DFT results

rhombohedral Ag$_{4}$CaLaMg$_{2}$ (R$\bar{3}$m, no. 166), V$_{Ca}^{×}$ center, 32-atom cell by LDA => near-Fermi-level density of states (DOS, window half-width ≈ 0.4 eV) 0.559 states/eV per atom
NiB4 (R-3m), (11-20) surface, 5.8 Å film by GGA-PBEsol => surface formation energy 2.47 J m⁻²
monoclinic Ga$_{4}$SSe$_{3}$ (C2/m, no. 12), V$_{Se}^{×}$ center (site 2 of 3), 32-atom cell, from the pure elements by HSE06+D3(BJ) (remark: doubtful: it includes the strain energy of another functional's geometry) => defect formation energy 3.51 eV
monoclinic AuZn$_{5}$ (0 1 0) (P2$_{1}$/m, no. 11), 4.0 Å film by AM05 => electron work function 3.23 eV
monoclinic AsGeSe (C2/m, no. 12), freestanding sheet, 2 layers by HISS => theoretical smallest valence-to-conduction band gap at the same k-point 1.750 eV
tetragonal Al$_{4}$IrNi$_{2}$Rh (1 1 0) (P4/mmm, no. 123), 8.3 Å film by N12 (remark: doubtful) => near-Fermi-level density of states (DOS, window half-width ≈ 0.2 eV) 0.465 states/eV per atom
tetragonal BBi$_{2}$Sc$_{4}$ (I4/mmm, no. 139) by GGA-PBEsol => near-Fermi-level density of states (DOS, window half-width ≈ 0.4 eV) 0.619 states/eV per atom
monoclinic AgCsS$_{3}$ (0 1 0) (C2/c, no. 15), 12.9 Å film by MACE-MPA-0 (machine-learned potential) => surface formation energy 0.13 J m⁻²